Simulation summary

Formula; Space group; System; Method; Remark; Largest ratio of power factor to scattering time at room temperature [×10¹⁰ W/(m K² s)]; Largest ratio of power factor to scattering time at 600 K [×10¹⁰ W/(m K² s)]; Largest ratio of power factor to scattering time at 900 K [×10¹⁰ W/(m K² s)]
triclinic lithium ditungstate; P-1; electrons; HSE06 + spin-orbit coupling; The electrons are so heavy that they may hop rather than move in bands, which the calculation assumes; 3.9; 4.0; 3.7
monoclinic IrAsS4; C2/m; electrons; r2SCAN + spin-orbit coupling; The undoped crystal's own electrons and holes change the coefficient by 10 μV/K or more up to 10¹⁹ per cm³ at 600 K and up to 10¹⁹ at 900 K, and the second set's often at heavier doping and lower temperature too. Those values hang on the gap, and on giving electrons and holes the same relaxation time. r2SCAN usually makes a gap too narrow. HSE06 gives these bands a gap of 0.91 eV; 5.4; 16; 28
monoclinic SnHgAg2Se3S; Cm; holes; r2SCAN + spin-orbit coupling; The undoped crystal's own electrons and holes change the coefficient by 10 μV/K or more up to 10¹⁸ per cm³ at 300 K, up to 10¹⁹ at 600 K and up to 10²⁰ at 900 K, and the second set's often at heavier doping and lower temperature too. Those values, of which some even have their sign reversed, hang on the gap, and on giving electrons and holes the same relaxation time. r2SCAN usually makes a gap too narrow. HSE06 gives these bands a gap of 0.57 eV; 15; 44; 68
Ca2ZrTiGe2O10; P-1; holes; r2SCAN + spin-orbit coupling; -; 11; 24; 29